Calculated properties

* baddeleyite-type hafnium(IV) oxide, N atom occupying an O lattice site paired with an O vacancy: r2SCAN meta-GGA (remark: the host may rearrange around N_O–v_O(+5); the host may rearrange around N_O(+3)) binding energy (positive if they attract) (N_O(+3) + v_O(+2) → N_O–v_O(+5)) -0.59 eV
* ZB gallium monoarsenide, Mg atom occupying a Ga lattice site paired with a Zn atom occupying a Ga lattice site: HSE06 hybrid DFT (remark: Mg_Ga–Zn_Ga(-1) may not be converged) binding energy (positive if they attract) (Mg_Ga(-1) + Zn_Ga(-1) + h⁺ → Mg_Ga–Zn_Ga(-1)) -0.02 eV
* tetragonal hafnium(IV) silicate (HfSiO4) (I41/amd, #141), F atom occupying an O lattice site paired with a N atom occupying an O lattice site: HSE06 hybrid DFT (remark: F_O–N_O(+5) may not be converged; the host may rearrange around F_O–N_O(+5)) binding energy (positive if they attract) (F_O(+1) + N_O(+4) → F_O–N_O(+5)) -1.43 eV
* 4H-carborundum (P63mc, #186), Si-on-C antisite defect paired with interstitial O: HSE06 hybrid DFT binding energy (positive if they attract) (Fermi level at mid-gap) 0.64 eV, binding energy (positive if they attract) (Fermi level at the conduction band's bottom) 0.09 eV, binding energy (positive if they attract) (between neutral defects) 0.64 eV